First-principles data

C18H10Cl2O2S2 (P-1, no. 2), at 4.5 gigapascals by rVV10 (remark: doubtful: the cell isn't fully relaxed) → hole mass (harmonic mean over directions) 2.624 m_e
In2HfBr2I4 (C2/m, no. 12), +1.5% (100) biaxial strain by MACE-MPA-0 (machine-learned potential) → energy relative to the unstrained cell 0.789 meV/atom, mean in-plane stress, positive in tension 0.183 GPa
CrCo3Sb4 (P-3m1, no. 164), magnetic ordering: UUD by HSE → computed band gap 0.00 eV
GaSiGe2C3N (Pm) by r2SCAN+D3(BJ)-ATM → volume 11.3 Å³ per atom
CaSn2Bi2 (R-3m, no. 166), -1% (10-10) biaxial strain by PET-OMAD-S (machine-learned potential) → volume 31.2 Å³ per atom
SrPbMo2O8 (I-4, no. 82) by r²SCAN → volume 14.8 Å³ per atom
Sc3TiN4 (P2/c, no. 13), cell parameters taken from Sc3CrN4 by HSE → computed band gap 0.00 eV
SnPt4S7Se3 (P3m1) by HSE06+D3(BJ) (remark: doubtful: it includes the strain energy of another functional's geometry) → formation energy -0.48 eV per atom
SrPd2In (Pmma, no. 51) by GGA-PBEsol → formation energy -0.60 eV per atom
Rh2CoRuAl4 (R-3m) by PET-OMat-S (machine-learned potential) → volume 13.0 Å³ per atom
Ti2TaAl (P4/mmm, no. 123) by MACE-MPA-0 (machine-learned potential) → elastic constant C44 90.44 GPa, Poisson's ratio (Hill average) 0.370
Pd2Zn3 (P-3m1, no. 164) by DFT-LDA (remark: doubtful: it includes the strain energy of another functional's geometry) → formation energy -0.28 eV per atom
CoCrH6 (R-3, no. 148) by HSE03 → onset of strong absorption (10 per μm) 1.558 eV, reflectance at 589 nm 37.10 %, refractive index at 589 nm 3.696, extinction coefficient at 589 nm 1.205, refractive index at 193 nm 2.015, extinction coefficient at 193 nm 1.546
Zr2GeP3 (P-4m2, no. 115), cell parameters taken from Zr2GeAs3 by N12-SX → computed band gap 0.00 eV
W3CrO12 (Cm, no. 8), at 5 gigapascals by r²SCAN → volume 13.3 Å³ per atom
LiAg2TaSe4 (I-4, no. 82) by HSE → computed smallest direct gap 2.528 eV, hole mass (harmonic mean over directions) 0.861 m_e